Computed values

## gas-phase dissociative electron attachment e⁻ + BMe2Br → BMeBr⁻ + CH3
CCSD(T)//ωB97X-D3(BJ) results
remark: not checked against measurements
thermodynamic threshold energy at 0 K: 3.54 eV

## a-InGaZnO4 at a low density of 5.53 g/cm³, Zn atom (bonded to 4 O at 1.91 to 2.03 Å), defect-free, quenched sample 3
HSE06 on r2SCAN geometries results
remark: such values missed their lab check; a learned potential made the glass
nuclear quadrupole coupling constant C_Q of ⁶⁷Zn: -24.0 MHz

## Si dangling bond (backed by two Si and one Ge) with added H near the interface of HfO2/SiO2 on Si0.5Ge0.5(001) strained to Si, 0.6 Å into the Si0.5Ge0.5 from interface 1, the upper (001) face of Si0.5Ge0.5 against SiO2
HSE06 results
remark: one site in one model; a lower structure may be missing; includes a wider rearrangement of the stack; this method missed its lab check
binding energy (positive if bound) relative to interstitial H 6.7 Å into the Si0.5Ge0.5 (Fermi level at the VBM of Si0.5Ge0.5): 2.41 eV

## the gas-phase dissociative electron attachment e⁻ + nHexNH2 → CH3CH2CH2CH2CH2CH2 + NH2⁻, parent molecule: hexylamine
ωB97M-V//ωB97X-D3(BJ) results
remark: not checked against measurements
thermodynamic threshold energy at 0 K: 2.96 eV